DFT results

DFT (r2SCAN) gives Cu4W [C2/m, no. 12] a lattice constant c of 10.57 Å, a density of 11.44 g/cm³, a mean distance to the nearest neighbour of 2.532 Å and a mean distance from W to its 12 nearest neighbours of 2.680 Å.
DFT (r2SCAN) predicts that MgAl2GeN4 [I-42m] (-1.5% biaxial strain in the (100) plane) has a lattice constant c of 8.589 Å, a density of 3.955 g/cm³, a mean distance to the nearest neighbour of 1.891 Å, a shortest distance from N to its first shell of neighbours of 1.861 Å, a longest distance from N to its first shell of neighbours of 2.044 Å and a strain normal to the (100) plane of 1.506 %.
hybrid DFT (HSE06) predicts that Br6CdLi2Sn [R3, no. 146] ((10-10) biaxial strain, ε = +0.75%) has a lattice constant c of 19.50 Å, a density of 4.275 g/cm³, a mean distance to the nearest neighbour of 2.739 Å, a shortest distance from Cd to its first shell of neighbours of 2.765 Å, a longest distance from Cd to its first shell of neighbours of 2.854 Å and a strain normal to the (10-10) plane of -0.700 %.
hybrid DFT (HSE06) gives MgSiTe4Tl2 [I-42m, no. 121] ([100] axis strained uniaxially by +1.5%) a lattice constant c of 7.009 Å, a density of 6.187 g/cm³, a mean distance to the nearest neighbour of 2.811 Å, a shortest distance from Mg to its first shell of neighbours of 2.817 Å, a longest distance from Mg to its first shell of neighbours of 2.817 Å and a mean transverse strain of -0.395 %.
DFT (r2SCAN) predicts that tetragonal BaPbO3 [I4/mcm] (-1% biaxial strain in the (100) plane) has a lattice constant c of 8.620 Å, a density of 8.367 g/cm³, a mean distance to the nearest neighbour of 2.276 Å, a shortest distance from Ba to its first shell of neighbours of 2.762 Å, a longest distance from Ba to its first shell of neighbours of 3.034 Å and a strain normal to the (100) plane of 0.868 %. Experiment gives unstrained BaPbO3 (perovskite, Pm-3m) a density of 8.3 g/cm³.
DFT (r2SCAN) gives kesterite Cu2GeTe4Zn ([100] axis strained uniaxially by +1%) a lattice constant c of 11.95 Å, a density of 5.904 g/cm³, a mean distance to the nearest neighbour of 2.582 Å, a shortest distance from Te to its first shell of neighbours of 2.557 Å, a longest distance from Te to its first shell of neighbours of 2.648 Å and a mean transverse strain of -0.352 %. When unstrained Cu2GeTe4Zn (stannite, I-42m) is measured, the density is 6.067 g/cm³ (300 K, X-ray).
DFT (r2SCAN) predicts that CGe3 [P3m1, no. 156] ((10-10) biaxial strain, ε = -1.6%) has a lattice constant c of 5.988 Å, a density of 5.703 g/cm³, a mean distance to the nearest neighbour of 2.106 Å, a shortest distance from Ge to its first shell of neighbours of 1.987 Å, a longest distance from Ge to its first shell of neighbours of 2.406 Å and a strain normal to the (10-10) plane of 0.997 %.
DFT (r2SCAN) predicts that AlAs2Ga4P3 [R3m, no. 160] ((10-10) biaxial strain, ε = -3%) has a lattice constant c of 46.56 Å, a density of 4.470 g/cm³, a mean distance to the nearest neighbour of 2.338 Å, a shortest distance from Ga to its first shell of neighbours of 2.312 Å, a longest distance from Ga to its first shell of neighbours of 2.408 Å and a strain normal to the (10-10) plane of 1.835 %.
DFT (PBEsol) predicts that FeO2 [P4_2nm, no. 102] ([100] axis strained uniaxially by -0.8%) has a lattice constant c of 2.819 Å, a density of 5.632 g/cm³, a mean distance to the nearest neighbour of 1.828 Å, a shortest distance from O to its first shell of neighbours of 1.828 Å, a longest distance from O to its first shell of neighbours of 1.858 Å and a mean transverse strain of 0.331 %.
hybrid DFT (HSE06) predicts that O2Te [Fdd2, no. 43] (remark: doubtful: two programs disagree under PBEsol) has a lattice constant c of 4.556 Å.
hybrid DFT (HSE06) predicts that BaFScSi [P4/nmm, no. 129] ((100) biaxial strain, ε = +0.75%) has a lattice constant c of 9.444 Å, a density of 3.737 g/cm³, a mean distance to the nearest neighbour of 2.696 Å, a shortest distance from Ba to its first shell of neighbours of 2.689 Å, a longest distance from Ba to its first shell of neighbours of 2.709 Å and a strain normal to the (100) plane of -0.408 %.
DFT (r2SCAN) predicts that wurtzite AlN ((10-10) biaxial strain, ε = -1.2%) has a lattice constant c of 4.916 Å, a density of 3.333 g/cm³, a mean distance to the nearest neighbour of 1.876 Å, a shortest distance from N to its first shell of neighbours of 1.876 Å, a longest distance from N to its first shell of neighbours of 1.886 Å and a strain normal to the (10-10) plane of 0.736 %. In experiments on AlN (hexagonal, P63mc), a = 3.111, c = 4.974 Å (ceramic, after sintering at 4.95 GPa and 1700 C, X-ray diffraction). In experiments on unstrained AlN (point group 6mm, P63mc), the density is 3.26 g/cm³.